Calculated properties

Crystal; Symmetry; Case; Functional; Remark; Defect formation enthalpy ΔHf [eV]
Sn₃Ge₄C; P3m1; neutral vacancy on the tin sublattice (V_Sn) (site 1 of 3), 32-atom cell, from the pure elements; MS2; doubtful: it includes the strain energy of another functional's geometry; 1.26
ordered Sn₀.₀₆₂₅Ge₀.₉₃₇₅; Amm2; neutral vacancy on the germanium sublattice (V_Ge) (site 7 of 11), 32-atom cell, Sn-rich; PET-OMat-S (machine-learned potential); -; 1.60
HfAs; R3m; neutral Hf interstitial, 28-atom cell, Hf-rich; PET-OMAD-S (machine-learned potential); -; 3.62
Ga3AlP3As; Pm; neutral Ga-on-P antisite (next to 2 Al and 2 Ga), 32-atom cell, from the pure elements; PET-OMat-S (machine-learned potential); -; 2.85